ZnBe₂Te₃ (P6₃mc, No. 186) was studied in r2SCAN, where its mean atomic volume equals 24.6 A^3/atom.